formula  symmetry  case  method  maximum atomic moment m_max within PBEsol+U+V [Bohr magnetons]
NiMn2(BO3)2  P21212  element: Mn  PBEsol+U+V (U and V by linear response)  4.24
Ca5 Mn2 O7  P-1  element: Mn  PBEsol+U+V (U and V by linear response)  4.32
Ni1 O6 Pt3  Cmmm  element: Ni  PBEsol+U+V (U and V by linear response)  1.74
Cu1 Hg1 O2  I41/a  element: Cu  PBEsol+U+V (U and V by linear response)  0.68
Br4 Fe2 O1  P-1  element: Fe  PBEsol+U+V (U and V by linear response)  3.42
F2 Mn1 O5 P2  C2  -  PBEsol+U+V (U and V by linear response)  4.19
Sr2CuO2Cl2  I4/mmm  element: Cu  PBEsol+U+V (U and V by linear response)  0.65
F9 Li7 V1  Cm  element: V  PBEsol+U+V (U and V by linear response)  2.20
Co2 O4 V1  I41/amd  element: V  PBEsol+U+V (U and V by linear response)  2.61
Co1 O4 Te1  P21/c  element: Co  PBEsol+U+V (U and V by linear response)  2.60
spherocobaltite (CoCO3)  -  -  PBEsol+U+V (U and V by linear response)  2.65
Li4Co3CrO8  R-3m  element: Cr  PBEsol+U+V (U and V by linear response)  2.44
Co1 K1 O2  I-42d  element: Co  PBEsol+U+V (U and V by linear response)  2.72
Ba1 Cr1 O6 Si2  P4/mmm  element: Cr  PBEsol+U+V (U and V by linear response)  2.99